First-principles data

With DFT-HSE06, we obtain for CuGaMg2S4 [I-42m] a magnetic moment of 0.0 μB/atom. Calculations on Ni3N [P6322] with DFT-r2SCAN yield a magnetic moment of 0.0 μB/atom. With DFT-r2SCAN, we obtain for hexagonal Ni2P a magnetic moment of 0.0 μB/atom. With DFT-r2SCAN, we obtain for Sr20Ta8O39 [P1] (remark: the magnetic order is undecided) a magnetic moment of 0.0 μB/atom. Calculations on pyrite-type As2Pt with DFT-r2SCAN yield a magnetic moment of 0.0 μB/atom. Calculations on CaMgS2 [R-3m] with DFT-HSE06 yield a magnetic moment of 0.0 μB/atom. With DFT-r2SCAN, we obtain for Hf4N [Cmce] a magnetic moment of 0.0 μB/atom. With DFT-r2SCAN, we obtain for Bi15ScV16O64 [I-4m2] a magnetic moment of 0.0 μB/atom. Calculations on CuNbO3 [C2/m] with DFT-r2SCAN yield a magnetic moment of 0.0 μB/atom. With DFT-HSE06, we obtain for LiCd2InS4 [I-42m] a magnetic moment of 0.0 μB/atom. Calculations on Rh2CdGa [P4/mmm] with DFT-r2SCAN yield a magnetic moment of 0.0 μB/atom. With r2SCAN+D4, we obtain for AgAuCl4 [C2/c] a magnetic moment of 0.0 μB/atom. Calculations on O13S5Sc2 [P-1] with r2SCAN+rVV10 yield a magnetic moment of 0.0 μB/atom. With DFT-HSE06, we obtain for AlCu2InTe4 [I-4] a magnetic moment of 0.0 μB/atom. With DFT-HSE06, we obtain for Ag2CdSiSeS3 [Cm] a magnetic moment of 0.0 μB/atom. Calculations on B6Na [Pm-3m] with DFT-r2SCAN yield a magnetic moment of 0.0 μB/atom. With DFT-r2SCAN, we obtain for MgP3Pt7Sr2 [I-4m2] a magnetic moment of 0.0 μB/atom. With DFT-r2SCAN, we obtain for CuPdS2 [Pmna] a magnetic moment of 0.0 μB/atom. Calculations on LiPd2Sn [Fm-3m] with DFT-r2SCAN yield a magnetic moment of 0.0 μB/atom. With DFT-r2SCAN, we obtain for Ag2GeMgS4 [I-4] a magnetic moment of 0.0 μB/atom. Calculations on Zr3Rh4Si4 [Immm] with DFT-r2SCAN yield a magnetic moment of 0.0 μB/atom. Calculations on N4Y3Zr [C2/m] with DFT-r2SCAN yield a magnetic moment of 0.0 μB/atom. Calculations on AcInPt2 [Pnma] with DFT-r2SCAN yield a magnetic moment of 0.0 μB/atom. Calculations on Pr2VSbO8 [I-4m2] with DFT-r2SCAN (remark: 4f moments left out) yield a magnetic moment of 0.0 μB/atom. Calculations on VZn2 [I4/mmm] with DFT-r2SCAN yield a magnetic moment of 0.0 μB/atom. With DFT-r2SCAN, we obtain for Ge2Hg3K2S8 [Aea2] a magnetic moment of 0.0 μB/atom. Calculations on Ba4Hf3O12Ti [Im-3m] with r2SCAN+rVV10 yield a magnetic moment of 0.0 μB/atom. With DFT-r2SCAN, we obtain for BaNi2Al3 [P6/mmm] a magnetic moment of 0.0 μB/atom. With DFT-r2SCAN, we obtain for O3ScY [Ibca] a magnetic moment of 0.0 μB/atom. Calculations on C3Nb2Zr2 [C2/m] with DFT-r2SCAN yield a magnetic moment of 0.0 μB/atom. With DFT-r2SCAN, we obtain for O9Ra3Se2 [P6_3/mmc] a magnetic moment of 0.0 μB/atom. With DFT-r2SCAN, we obtain for orthorhombic BaNi2P4 a magnetic moment of 0.0 μB/atom.